Simulation summary

Formula & System & Functional & Remark & Excess energy per surface area (mean of both faces, relative to the crystal) [J/m²] & Energy relative to the bulk monoclinic (P21/c) phase [meV per cation] \\
\hline
unsupported (101) nanosheet comprising 5 cationic layers of orthorhombic Pca21-ZrO2 & polar axis along c, clean surfaces & PBEsol on r2SCAN+rVV10 geometries & not checked against measurements; includes the effect of the field from its faces' net charge; it may have no barrier to the lower form; only metastable & 1.673 & 826.6 \\